| crystal | case | method | remark | result |
|---|---|---|---|---|
| Ni-terminated Ni2Si(100) surface (δ phase, cell edges b < a < c) dosed with Ni(PF3)4 and then SiH2I2 during thermal ALD of Ni2Si | doses: 10 Pa for 2 s then 100 Pa for 10 s, with 5 s purges | a mean-field microkinetic model on rev-vdW-DF2 (worse than guessing on published processes) | this model missed its lab check; growth from the precursor alone may be false; some by-products' volatility is assumed; saturation is unsure, as dense layers rebuild the surface; by-products leave only because the model's crowding weakens their binding; unlimited, CVD-like growth from an endless supply of gas, off the film's composition | net Ni growth per cycle at 200 °C 0.54 atoms/nm²; net Si growth per cycle at 200 °C 1.1 atoms/nm²; net Ni growth per cycle at 300 °C 0.55 atoms/nm²; net Si growth per cycle at 300 °C 1.1 atoms/nm²; net Ni growth per cycle at 400 °C 0.51 atoms/nm²; net Si growth per cycle at 400 °C 1.0 atoms/nm² |
| thermal ALD of NiSi2 on Si-terminated NiSi2(111) from Ni(tmeda)Cl2, then SiH3CH3 | doses: 10 Pa for 2 s then 100 Pa for 10 s, with 5 s purges, tmeda: tetramethylethylenediamine | a mean-field microkinetic model on r²SCAN+rVV10//rev-vdW-DF2 (worse than guessing on published processes) | this model missed its lab check; growth from the precursor alone may be false; the model has no sink for the precursor's carbon, so any that stays limits growth; some by-products' volatility is assumed; the precursor may be bound too weakly, as this method favours another spin; saturation is unsure, as dense layers rebuild the surface; self-limited growth, off the film's composition, with solid C favoured | net Ni growth per cycle at 300 °C 1.1 atoms/nm²; net Si growth per cycle at 300 °C 0.60 atoms/nm² |
| thermal atomic layer deposition of NiSi on the Ni/Si-terminated NiSi(111) surface using Ni(iPr-DAD)2 followed by Si2H6 | doses: 10 Pa for 2 s then 100 Pa for 10 s, with 5 s purges, iPr-dad: 1,4-diisopropyl-1,4-diazabutadiene | a mean-field microkinetic model on rev-vdW-DF2 (worse than guessing on published processes) | this model missed its lab check; growth from the precursor alone may be false; the model has no sink for the precursor's carbon, so any that stays limits growth; no growth of NiSi, with solid Si3N4 favoured; that may be false, as this functional puts deposition too far uphill | net Ni growth per cycle at 100 °C 0.00 atoms/nm²; net Si growth per cycle at 100 °C 0.00 atoms/nm²; net Ni growth per cycle at 300 °C 0.00 atoms/nm²; net Si growth per cycle at 300 °C 0.00 atoms/nm² |